DFT results

| Formula | Symmetry | Case | Method | Remark | Result |
|---|---|---|---|---|---|
| CoNi2Al2 | I4/mmm | (001) surface, 14.4 Å film | EAM (force field) | - | surface energy 1.99 J/m² |
| In4PdSr | P21/m | Y(Sr) center, 1 in 4 | SG4 | doubtful: it includes the strain energy of another functional's geometry | substitutional energy -0.15 eV |
| TaW | P-1 | Mo substituting for Ta (site 3 of 4), 1 in 16 | hybrid DFT (HSE06) | - | electronic DOS in a window of about ±0.4 eV centered on the Fermi energy 0.559 states/eV per atom |
| AuRh3Y2 | R-3m | Ni(Au) center, 1 in 4 | hybrid DFT (HSE06) | - | substitutional energy 0.16 eV |
| Ni3LaSi2 | P63/mmc | - | SevenNet-l3i5 (machine-learned potential) | without LO-TO splitting | highest-frequency Γ mode without LO–TO splitting 347 cm⁻¹ |
| Al3Ag4MgCa2 | P-4m2 | - | PET-OMat-S (machine-learned potential) | - | Voigt–Reuss–Hill shear modulus 12.34 GPa; E_Hill 34.40 GPa; C11 56.13 GPa; C12 48.42 GPa; C13 55.89 GPa; C33 76.88 GPa |
| AgRhMg6 | C2/m | Zn(Mg) center (13-fold site), 1 in 24 | hybrid DFT (HSE06) | - | electronic DOS in a window of about ±0.4 eV centered on the Fermi energy 0.281 states/eV per atom |
| rhombohedral AlBiO3 | R3c | - | DFT (r2SCAN) | - | heat of formation -2.32 eV atom⁻¹ |
| Ga3B2As5 | Imm2 | neutral Ga vacancy (site 1 of 2), 70-atom cell | rMS-RPBEl | - | computed widest DOS gap near the Fermi level E_F 0.531 eV; computed E_LUMO − E_HOMO 0.000 eV |
| Ag4CdGe2S7 | Cc | B substituting for Ge (site 2 of 2), 1 in 4 | hybrid DFT (HSE06) | doubtful: it includes the strain energy of another functional's geometry | substitutional energy 1.42 eV |
| VWPd4 | P4/mmm | - | r²SCAN+SOC | doubtful: it includes the strain energy of another functional's geometry | heat of formation -0.13 eV atom⁻¹ |
| TaCr2 | Fd-3m | Ag substituting for Ta, 1 in 8 | GAM | - | substitutional energy 2.89 eV |
| Y6UO12 | R-3 | N substituting for O (4-fold site), 1 in 24 | DFT (PBEsol) | - | substitutional energy 5.70 eV |
| HgCd2STe2 | I-4m2 | - | DFT (PBEsol) | - | bulk elastic modulus 47 GPa |
| BiSrBaSbO6 | R3 | Pb(Bi) center, 1 in 4 | hybrid DFT (HSE06) | doubtful: a hybrid seldom loses a moment, so this one has probably kept a false state from its start | computed widest DOS gap near the Fermi level E_F 1.949 eV; computed E_LUMO − E_HOMO 0.000 eV; total magnetic moment per cell 0.000 μB; highest spin moment of any atom 0.000 μB |
| TiCdInCl6 | P312 | neutral In(i) center, 27-atom cell | MGGAC | - | total magnetic moment per cell 4 μB; highest spin moment of any atom 1.245 μB |
| Au2Pd2V | I4/mmm | - | DFT (LDA) | - | electronic DOS in a window of about ±0.2 eV centered on the Fermi energy 0.883 states/eV per atom |
| Mo3TiS2Se6 | Cm | Cl(S) center (next to 1 Mo and 2 Ti), 1 in 4 | GFN1-xTB (tight binding) | doubtful: it relaxed to a cell whose proportions differ from the given one's by over 8% | electronic DOS in a window of about ±0.4 eV centered on the Fermi energy 0.427 states/eV per atom |
| SnI2O6F2 | P21 | neutral Vac(F) center (site 2 of 2), 44-atom cell | vdW-DF-cx | - | total magnetic moment per cell 1 μB; highest spin moment of any atom 0.413 μB |
| GaRh4Ir2Mo | P4/mmm | - | DFT (r2SCAN) | - | atomic volume 14.0 A^3/atom |
| BiScTe3 | - | sheet | DFT (r2SCAN) | doubtful | E_vac − E_VBM 6.20 eV |
| In8As7Sb | R3 | neutral As(In) center (site 2 of 4), 32-atom cell, from the pure elements | MS0 | doubtful: it includes the strain energy of another functional's geometry | formation energy E_f 0.76 eV |
| orthorhombic ZnCu2SiS4 | - | Pb(Cu) center, 1 in 8 | AK13 | - | total magnetic moment per cell 0.997 μB; highest spin moment of any atom 0.253 μB |
| MnHgO3 | R-3 | - | LDA+U | - | highest spin moment of any atom 2.962 μB |